Calculated properties

| crystal | symmetry | system | method | result |
|---|---|---|---|---|
| Al23GdGeO48Si5 | Pm | - | r2SCAN | ΔH_f -3.15 eV per atom |
| ordered Na0.5Li0.5Mg2Al5Te10 | I-4 | - | r2SCAN+rVV10 | mass density 4.22 g/cc; energy above the convex hull of competing phases 19 meV/atom; cohesive energy (E_coh) 3.41 eV per atom |
| As16Ga14TiZn | R3m | - | r2SCAN | mean atomic volume 22.9 Å^3/atom |
| CdCu2HfS4 | I-4 | - | r2SCAN | magnetization M 0.00 Bohr magnetons per atom |
| Be8Te12TlZn3 | P1 | - | r2SCANh | mass density 5.50 g/cc |
| BeBr12Ta2Zr4 | P-1 | (001) surface | r2SCAN+rVV10 | surface energy 0.21 J/m2 |
| Al2RuZn | Fm-3m | - | r2SCAN | mean atomic volume 13.7 Å^3/atom |
| Sr2Pd2Au15 | R-3m | (02-21) surface | r2SCAN | surface energy 0.97 J/m2 |
| Co2GeNi8 | C2/m | - | r2SCAN | compression modulus 211 GPa |
| Ca2MgCdS4 | P4/mmm | - | r2SCAN+rVV10 | ΔH_f -1.80 eV per atom |
| CaF14Mo2 | R-3 | - | r2SCAN+U+rVV10 | ΔH_f -2.83 eV per atom |
| Au2Ta | I4/mmm | (110) surface | r2SCAN | electron work function 4.87 eV |